DFT results

At the PBE level, a 2D form of ordered W0.5Mo0.5Te0.5S1.5 shows an energy of mixing from WMoS4 and WMoTe4 as such sheets of 18.37 meV/atom.

At the Stillinger-Weber (force field) level, a 2D form of ordered W0.5Mo0.5TeS shows an energy of mixing from WMoS4 and WMoTe4 as such sheets of 67.58 meV/atom.

According to HSE06, a sheet of WMoTe3S (remark: doubtful: it includes the strain energy of another functional's geometry) has an energy of mixing from WMoS4 and WMoTe4 as such sheets of 25.78 meV/atom.